[optB86b-vdW on r2SCAN geometries] rhodium monosilicide (space group No. 62), Sn impurity, chemical potentials bounded by the elemental phases or spontaneous vacancy formation, competing compounds not considered (remark: the same calculation in r2SCAN missed its lab check): equilibrium activation energy of diffusion by Si vacancies, from its most stable site (Rh-rich) = 2.57 eV, equilibrium activation energy of diffusion by Si vacancies, from its most stable site (Si-rich) = 4.13 eV
[transition-state theory on r2SCAN+rVV10] amorphous InGaZnO4 with a surface OH density of 6.9 nm⁻², reaction O-H* + GaEt3 → O-GaEt2* + C2H6 (first ligand exchange), calculated in a cell of 1.16 square nanometers (remark: this method missed its lab check on barriers; one patch of a glass that a learned potential made): log10 of the rate constant of crossing the barrier in s⁻¹ (from the adsorbed state, 100 °C) = 5.7, log10 of the rate constant of crossing the barrier in s⁻¹ (from the adsorbed state, 200 °C) = 7.2, log10 of the rate constant of crossing the barrier in s⁻¹ (from the adsorbed state, 300 °C) = 8.1, log10 of the rate constant of crossing the barrier in s⁻¹ (from the adsorbed state, 400 °C) = 8.7
[r2SCAN+rVV10//rev-vdW-DF2] Cu(iPr-amd) adsorbed on Al-terminated θ-CuAl2(001) precovered with 2.7 CH3CH(CH2)CH3 per nm², 1.83 nm² cell, iPr-amd: N,N'-diisopropylacetamidinate (remark: the same calculation in rev-vdW-DF2 missed its lab check on clean surfaces; the surface itself rearranges; the layer rearranges into a lower form than its reference; the search may have missed a lower arrangement of the layer): adsorption energy (negative if bound) = -4.87 eV, change in adsorption energy from the clean surface (positive if weaker) = -0.20 eV
[r²SCAN] vanadium mononitride (space group No. 187), Zr substituting for vanadium, chemical potentials bounded by the elemental phases or spontaneous vacancy formation, competing compounds not considered (remark: not checked against measurements): solution energy (V-rich, Zr from bulk Zr) = 1.33 eV, solution energy (N-rich, Zr from bulk Zr) = -1.38 eV
[ωB97X-D3(BJ)] the gas-phase ligand exchange AlH(C2H5)(CH3) + Zn(C2H5)2 → AlH(C2H5)2 + Zn(C2H5)(CH3): reaction entropy at 298 K and 1 bar = -6.2 J/(mol K), zero-point contribution to the reaction enthalpy = -0.1 kJ/mol
[r²SCAN] wurtzite aluminium nitride (space group No. 186), C–Si defect pair (C_N–Si_Al), charge +1, Cs symmetry, atom: the defect's Si, with 3 N and 1 C as neighbours: on-site force constant (stiffest axis, with all other atoms held) = 33.3 eV/Å², on-site force constant (middle axis, with all other atoms held) = 29.7 eV/Å², on-site force constant (softest axis, with all other atoms held) = 26.4 eV/Å²
[RPBE//r2SCAN+rVV10] 3C-SiC(001) (2×1), H-covered apart from the site, reaction BH3(g) → BH2* + H* (dissociative adsorption) at the two atoms of one dimer (bare Si and bare Si), cell cross-section 1.52 nm² parallel to the surface (remark: not checked against measurements): adsorption energy before reaction (negative if bound) = -1.35 eV, reaction energy (from the separated reactants to the product) = -2.79 eV
[rev-vdW-DF2] Si-terminated ZrSi2(021) surface with one Si atom at 0.4 Å depth replaced by Sc, setting with b > a > c (remark: run without spin, though it may be magnetic): height of Sc above the clean surface's top atoms = 0.11 Å, displacement of Sc from the lattice site = 0.62 Å, distance from Sc to the nearest Si = 2.72 Å, distance from Sc to the nearest Zr = 2.97 Å, Bader charge of Sc = 1.06 e, largest displacement of a host atom = 0.21 Å
[r2SCAN+rVV10 on rescaled r2SCAN geometries] Ni2Al3 (space group No. 164), bound P–vacancy pair, with the vacancy on the Al site,, symmetry-distinct Al site of lowest energy, 5 P–Ni and 6 P–Al contacts, vacancy creation included, P via conversion of PH3 to H2, elemental Al reservoir (remark: not checked against measurements): solution energy (without zero-point energy) = 0.28 eV, solution energy (with zero-point energy from r2SCAN) = 0.08 eV
[r2SCAN ΔSCF on r2SCAN+rVV10 geometries] hydroxylated α-Al2O3(0001) surface with 15.3 bridging OH groups per nm², Cl atom (in Cl4Si2; bonded to Si) of the adsorbed product of the step O-H* + O-Si(SiCl3)Cl2* → (O)2Si(SiCl3)Cl* + HCl (earlier: Si2Cl6 binds at O-H and loses Cl as HCl; SiCl3 = trichlorosilyl), surface coverage 0.73 nm⁻² (remark: not checked against measurements; the product may have lower forms): core-level Cl 2p3/2 binding-energy shift (relative to Cl bonded to Si in gaseous Si2Cl6) = -2.89 eV, initial-state part of the Cl 2p3/2 shift (relative to Cl bonded to Si in gaseous Si2Cl6) = -1.99 eV, final-state (screening) part of the Cl 2p3/2 shift (relative to Cl bonded to Si in gaseous Si2Cl6) = -0.90 eV
[HSE06 + transition-state theory with a kT/h prefactor] an O vacancy near the interface of orthorhombic Hf0.5Zr0.5O2(100) on amorphous Al2O3, 0.1 Å into the orthorhombic Hf0.5Zr0.5O2 from interface 2, total charge +1, reaction: H in the O vacancy → the vacancy + H on a nearby anion (remark: one path at one site in one model; the products have a lower arrangement; not checked against measurements): log10 of the zero-point-corrected reverse rate per second (at 125 °C) = 7.7, log10 of the zero-point-corrected reverse rate per second (at 400 °C) = 10.0
[BEEF-vdW on rev-vdW-DF2 geometries] clean Pt(111), ordered monolayer of the phosphonic acid C6H7O3P (R-PO(OH)2 → RPO3* + H2, R = phenyl), molecular coverage 3.75 nm⁻², 1 per periodic cell (remark: this kind of calculation missed its lab check; such changes were mostly too negative): change in work function on coating = -1.48 eV
[PBEsol] β-phase Si3N4 (0001) surface with areal densities of 6.0 NH2/nm² and 6.0 NH/nm², band of the wag of NH2 bonded to Hf and Si (the highest in wavenumber of 3 such; one mode per cell) at the reacting site after the step N-HfCl3* + N2H4 → N-HfCl2(NHNH2)* + HCl (earlier: HfCl4 binds at N-H and loses Cl as HCl), cell covering 1.5 square nanometres (remark: not checked against measurements; the product may have lower forms): infrared intensity (per cell, field normal to the surface) = 7.1 km/mol
[r²SCAN] amorphous InGaZnO_x (In/Ga/Zn molar ratio 1/1/2), H atom (neighbours Zn at 1.64 Å (which has 3 O), Zn at 1.78 Å (4 O); nearest O at 2.44 and 2.52 Å) at an O vacancy with one H 2.1 Å away (charge -1; as H on metal; the missing O was bonded to 2 Ga and 1 Zn; the metals nearest to the vacant site are Ga at 1.4 Å, Ga at 1.4 Å, Zn at 2.1 Å, In at 3.1 Å and Zn at 3.1 Å) (remark: such values missed their lab check, which had only other elements; a learned potential made the glass; metals trap two of the electrons, and in HSE06 such forms are almost never as stable as charge +1; the sign means little, as η is near 1): quadrupole coupling C_Q of ²H = 0.039 MHz, field-gradient asymmetry η = 0.91
[r2SCAN+rVV10//rev-vdW-DF2] reaction HI* → H* + I* on Ru(0001) precovered with 1.3 cod per nm², 1.59 nm² cell, cod: 1,5-cyclooctadiene (remark: the same calculation in rev-vdW-DF2 missed its lab check on clean surfaces' barriers; the saddle is mainly another motion than the bond's breaking): activation barrier from the adsorbed reactant = 0.21 eV, reverse activation barrier from the separately adsorbed products = 2.81 eV
[optB86b-vdW on r2SCAN geometries] gold (space group No. 225), substitutional K dopant (remark: not checked against measurements): solution energy (against bulk K) = 0.57 eV